With rev-vdW-DF2, we obtain for Mg2Ru2O8ClF (space group Cm, no. 8) (remark: doubtful: it includes the strain energy of another functional's geometry) a mixing enthalpy with respect to C2/m MgRuO4F and C2/m MgRuO4Cl of 2.667 meV per atom.